DFT results

Cs2NiO2 (I4/mmm) was studied in DFT (r2SCAN), where its magnetization M equals 0.40 μB per atom.

L21 SnCo2Mn ([110] axis strained uniaxially by -3%) was studied in OFR2, where its magnetization M equals 1.26 μB per atom. Experimentally, unstrained SnCo2Mn (Fm-3m) has a saturation moment per atom of 1.24 μB (low temperature compared to Tc, SQUID magnetometry).

cubic CdMn4Nb (F-43m) (with the lattice vectors of NbMn4In) was studied in MS-B86bl (remark: doubtful: the run may have ended in a false, metastable or unconverged electronic or spin state), where its magnetization M equals 1.11 μB per atom.

Within PBEsol+SOC, orthorhombic WTiV2S8 (Pmm2) is found to have a magnetization M of 0.11 μB per atom.

Within TASK, orthorhombic cobalt(II) metasilicate (CoSiO3) (Pmma) is found to have a magnetization M of 0.60 μB per atom.

Within DFT (r2SCAN), orthorhombic NiMg2O3 (Immm) ([100] axis strained uniaxially by -0.5%) is found to have a magnetization M of 0.00 μB per atom.

Within hybrid DFT (HSE06), NbFePt2 (P4/mmm) is found to have a magnetization M of 0.50 μB per atom.

Within DFT (PBEsol), Ni3Sn (Pm-3m) (on the lattice of Ni3Ga) is found to have a magnetization M of 0.00 μB per atom.

Within DFT (PBEsol), tetragonal GaMnGe (P4/nmm) ([100] axis strained uniaxially by -1.6%) is found to have a magnetization M of 0.57 μB per atom. In experiments on unstrained GaMnGe (Cu2Sb type, P4/nmm), the saturation moment per atom is 0.553 μB.

Within DFT (LDA), hexagonal PdVGe (P-62m) (remark: not the ground state) is found to have a magnetization M of 0.35 μB per atom.

tetragonal AlCo2Cr (I4/mmm) was studied in DFT (r2SCAN), where its magnetization M equals 0.75 μB per atom. When AlCo2Cr (Fm-3m) is measured, the saturation moment per atom is 0.388 μB (at 4.2 or 5 K).

Within hybrid DFT (HSE06), rhombohedral ScGdO2 (R-3m) is found to have a magnetization M of 1.75 μB per atom.

Within PBEsol+SOC, Hf3VCN3 (Pmmm) (remark: doubtful) is found to have a magnetization M of 0.19 μB per atom.

tetragonal Ga3Co4Ge (P4/mmm) (ε = +1% along [110], all other strain components zero) was studied in DFT (PBEsol), where its magnetization M equals 0.19 μB per atom.

Within DFT (LDA), tetragonal Zn3Co (I4/mmm) (with the lattice vectors of CoPt3) is found to have a magnetization M of 0.00 μB per atom.

Within DFT (PBEsol), cubic CoIrMnGe (F-43m) is found to have a magnetization M of 1.25 μB per atom.

rhombohedral CrPbF6 (R-3) was studied in MS-B86bl, where its magnetization M equals 0.25 μB per atom.

Within v2-sregTM, rhombohedral barium hexafluoroiridate(IV) (BaIrF6) (R-3m) ((11-20) biaxial strain, ε∥ = +1.5%, ε⊥ = 0) is found to have a magnetization M of 0.13 μB per atom.

Within DFT (r2SCAN), orthorhombic In2Ti3Al3 (Amm2) (with the lattice vectors of Mg3Ti3In2) is found to have a magnetization M of 0.21 μB per atom.

tetragonal Ga2NiFe5 (I4/mmm) ((100) plane strained biaxially by -2%) was studied in DFT (PBEsol), where its magnetization M equals 1.43 μB per atom.

Within HSE12s, LuFeO3 (R-3c) is found to have a magnetization M of 1.00 μB per atom. Measurements on LuFeO3 (orthoferrite, Pnma) find a saturation moment per atom of 0.0108 μB (in a saturating field, weak ferromagnetic moment of canted antiferromagnet).

Within DFT (r2SCAN), rhombohedral PtCo (R-3m) (with the lattice vectors of RhPt) is found to have a magnetization M of 1.14 μB per atom. In the lab, unstrained PtCo (L1_0, P4/mmm) shows a saturation moment per atom of 0.95 μB (sample only partially ordered, neutron diffraction).

monoclinic FeYOSe2 (C2/m) was studied in DFT (PBEsol), where its magnetization M equals 0.25 μB per atom.

Within hybrid DFT (HSE06), Na2RuClBr5 (I4mm) is found to have a magnetization M of 0.22 μB per atom.

Within HISS, stannite SnCoAg2S4 ((100) plane strained biaxially by -1.6%) is found to have a magnetization M of 0.00 μB per atom.

Within EV93, hexagonal CuGdO2 (P63/mmc) (at a pressure of 1.5 GPa) is found to have a magnetization M of 1.75 μB per atom.

Within hybrid DFT (HSE06), tetragonal PtPd2Mn (P4/mmm) is found to have a magnetization M of 1.35 μB per atom.

hexagonal PtVSi (P63/mmc) was studied in DFT (LDA), where its magnetization M equals 0.02 μB per atom.

PtMnSe4 (P2/m) was studied in DFT (r2SCAN) (remark: not the ground state), where its magnetization M equals 0.51 μB per atom.

Within DFT (PBEsol), tetragonal GaCo2Nb (I4/mmm) is found to have a magnetization M of 0.50 μB per atom. Measurements on GaCo2Nb (Fm-3m) find a saturation moment per atom of 0.347 μB (at 4.2 or 5 K).

tetragonal Co2ZrCa (P4/mmm) was studied in HSE12s, where its magnetization M equals 0.58 μB per atom.

Within DFT (PBEsol), rhombohedral NiCoLa2O6 (R-3) (under +3.6% shear between [11-20] and [1-100]) is found to have a magnetization M of 0.21 μB per atom.